Calculated properties

With r2SCAN+rVV10, we obtain for rhombohedral CdHg4S2Se3 (space group R3m, No. 160) a formation energy of -0.34 eV per atom.

Calculations on monoclinic Sr2Ni2Ru2SiGe3 (space group C2, No. 5) with r²SCAN yield a formation energy of -0.57 eV per atom.

With RPA@r2SCAN, we obtain for monoclinic B4AsP3 (space group Cm, No. 8) a formation energy of -0.40 eV per atom.

With GGA-PBEsol, we obtain for trigonal Hf2WSSe5 (space group P3m1, No. 156) (remark: doubtful: it includes the strain energy of another functional's geometry) a formation energy of -1.01 eV per atom.

Calculations on trigonal HfNb2C3 (space group P-3m1, No. 164) with GGA-PBEsol yield a formation energy of -0.77 eV per atom.

Calculations on tetragonal NbZrN (space group P4/nmm, No. 129) with r²SCAN yield a formation energy of -0.89 eV per atom.

With HSE, we obtain for cubic Ca2HgPb (space group Fm-3m, No. 225) a formation energy of -0.65 eV per atom.

Calculations on tetragonal ZrAgGe2 (space group P4/nmm, No. 129) with MACE-MPA-0 (machine-learned potential) yield a formation energy of -0.40 eV per atom.

Calculations on monoclinic LiH2I (space group P2_1/m, No. 11) with SevenNet-0+D3(BJ) (machine-learned potential) (remark: doubtful) yield a formation energy of -0.72 eV per atom.

With r²SCAN, we obtain for tetragonal Ag5Cu4 (space group I4/mmm, No. 139) a formation energy of 0.12 eV per atom.

Calculations on hexagonal La2Cu2GeSn (space group P-6m2, No. 187) with SevenNet-l3i5 (machine-learned potential) yield a formation energy of -0.62 eV per atom.

Calculations on trigonal Li2BaSe2 (space group P-3m1, No. 164) with r2SCAN+D3(BJ) yield a formation energy of -1.78 eV per atom.

Calculations on Hf5TiS6 (space group P-62m) with GGA-PBEsol yield a formation energy of -1.65 eV per atom.

Calculations on triclinic As4O2SeS3 (space group P1, No. 1) with r2SCAN+D3(BJ) yield a formation energy of -0.51 eV per atom.

With MS2, we obtain for tetragonal RhCu2Al (space group P4/mmm, No. 123) a formation energy of -0.44 eV per atom.

Calculations on monoclinic Na2WO2F4 (space group C2/m, No. 12) with HSE yield a formation energy of -2.50 eV per atom.

With HSE, we obtain for monoclinic Na2CoSnO4 (space group P2/m, No. 10) a formation energy of -1.69 eV per atom.

With r2SCAN+rVV10, we obtain for ZrPd2 (space group Fddd) (remark: doubtful: it includes the strain energy of another functional's geometry) a formation energy of -0.80 eV per atom.

With r²SCAN, we obtain for HfZrTi2Ta4Ge4 (space group Amm2) a formation energy of -0.58 eV per atom.

With r²SCAN, we obtain for monoclinic Al2CrN3 (space group C2/m, No. 12) a formation energy of -1.24 eV per atom.

With PET-OMAD-S (machine-learned potential), we obtain for monoclinic AuAgS4 (space group P2/c, No. 13) a formation energy of -0.05 eV per atom.

Calculations on Re2CoAl3 (space group P4/mmm) with GGA-PBEsol yield a formation energy of -0.17 eV per atom.

Calculations on tetragonal Sc4BiSb3Se4 (space group I4mm, No. 107) with N12 yield a formation energy of -1.01 eV per atom.

With mBEEF, we obtain for rhombohedral Nb2Os3Sn2 (space group R3m, No. 160) a formation energy of -0.16 eV per atom.

In experiments on AgTlTe (Pnma), the formation enthalpy is -62.8 kJ/mol (298 K, EMF). With optB86b-vdW, we obtain for hexagonal AgTlTe (space group P-6m2, No. 187) (remark: doubtful: it includes the strain energy of another functional's geometry) a formation energy of -0.14 eV per atom.

Calculations on rhombohedral LaSc2AlN4 (space group R3m, No. 160) with rev-vdW-DF2 (remark: doubtful: it includes the strain energy of another functional's geometry) yield a formation energy of -1.59 eV per atom.

With MACE-MPA-0 (machine-learned potential), we obtain for rhombohedral MgLa2SnO6 (space group R-3, No. 148) a formation energy of -2.95 eV per atom.

With PET-OMAD-S (machine-learned potential), we obtain for Sc3MoRu2 (space group P4/mmm) a formation energy of -0.23 eV per atom.

With r²SCAN, we obtain for trigonal WTiS3Te (space group P3m1, No. 156) (remark: doubtful: it includes the strain energy of another functional's geometry) a formation energy of -0.90 eV per atom.

In the lab, KNO3 (Pnma) shows a formation enthalpy of -492.5 kJ/mol (298 K). Calculations on phase III KNO3 with r²SCAN yield a formation energy of -1.07 eV per atom.

With r²SCAN, we obtain for cubic Ga4As3Bi (space group P-43m, No. 215) a formation energy of -0.29 eV per atom.

Calculations on orthorhombic TaWGe2Si2 (space group Cmmm, No. 65) with LAK yield a formation energy of -0.05 eV per atom.